Crystal & System & Functional & Remark & Activation energy for migration of interstitial N along [-111] [eV] & Activation energy for migration of interstitial N along [1-12] [eV] \\
\hline
N diffusion along the coincidence interface of Mo(110) with β-Si3N4(0001) & matched at 15:2 surface cells, rotated by 19.5°, Si3N4 strained by 3.6% and 1.5% & r²SCAN & this method missed its lab check; an idealized interface & 2.66 & 2.33 \\